Ba₃Se₂Te in P-3m1, no. 164, lattice parameters set to Sr₃Se₂Te values by r2SCAN => mean NN distance 3.189 Å, average Ba-site bond length (6 nearest neighbors) 3.213 Å
Ge4Si3C in Pm, -3.6% biaxial strain in the (100) plane, other dimensions held by r2SCAN => mean NN distance 2.149 Å, d_min(Si–first shell) 1.970 Å, distance from Si to its farthest first-shell neighbor 2.425 Å
Ca₃Zn in Pm-3m, no. 221, lattice parameters set to Ca₃Mg values by r2SCAN => mean NN distance 3.736 Å, average Zn-site bond length (12 nearest neighbors) 3.736 Å
BaHSBr in P6₃mc, no. 186, lattice parameters set to BaHSI values by r2SCAN => mean NN distance 2.330 Å, average Br-site bond length (13 nearest neighbors) 3.836 Å